amorphous InGaZnO4 of low density (5.53 g/cm³), Zn atom (bonded to 4 O at 1.93 to 2.09 Å), defect-free, quenched sample 8 by HSE06 on r2SCAN geometries (remark: such values missed their lab check; a learned potential made the glass) → ⁶⁷Zn quadrupolar coupling constant C_Q 28.1 MHz
amorphous In-Ga-Zn-O (In:Ga:Zn = 1:1:2), Zn atom (bonded to 4 O at 1.92 to 2.09 Å), pristine structure from quench run 4 by r²SCAN (remark: such values missed their lab check; a learned potential made the glass) → ⁶⁷Zn quadrupolar coupling constant C_Q 32.1 MHz, EFG tensor asymmetry 0.70
amorphous In-Ga-Zn-O (In:Ga:Zn = 3:1:2), Zn atom (bonded to 5 O; 2.45 Å from the defect) at interstitial H (charge -1; as H on metal; nearest metals In at 1.7 Å, Zn at 2.4 Å, Zn at 2.4 Å, Zn at 2.5 Å and In at 2.8 Å) by LAK on r2SCAN geometries (remark: such values missed their lab check; a learned potential made the glass; usually not the lowest form at this charge) → ⁶⁷Zn quadrupolar coupling constant C_Q 27.9 MHz
amorphous In-Ga-Zn oxide (In:Ga:Zn = 1:3:2), Zn atom (bonded to 4 O at 1.94 to 2.05 Å), defect-free, quenched sample 4 by HSE06 on r2SCAN geometries (remark: such values missed their lab check; a learned potential made the glass; the sign means little, as η is near 1) → ⁶⁷Zn quadrupolar coupling constant C_Q 7.7 MHz